r2SCAN+rVV10 run on Y4IrTe2Se (P2/m) finished: nearest-neighbour bond length d(Y–Ir) = 2.77 Å, nearest-neighbour bond length d(Y–Se) = 2.92 Å, nearest-neighbour bond length d(Y–Te) = 3.08 Å
r2SCAN+rVV10 run on cesium indium chloride (Cs3InCl4) (Cmcm) finished: nearest-neighbour bond length d(In–Cl) = 2.92 Å, nearest-neighbour bond length d(Cs–Cl) = 3.43 Å